Simulation summary

With GAM, we obtain for Pt₃Cd [No. 221] (-0.8% (001) biaxial strain) an electronic density of states near the Fermi level (within about 0.2 eV) of 1.032 states/eV per atom, an average Fermi velocity of 3.767 10⁵ m/s, an E_strain of 1.107 meV atom⁻¹ and a mean in-plane stress (negative in compression) of -1.227 GPa.

With LDA (VWN), we obtain for PdAgN₂ [No. 194] an electronic density of states near the Fermi level (within about 0.2 eV) of 0.837 states/eV per atom.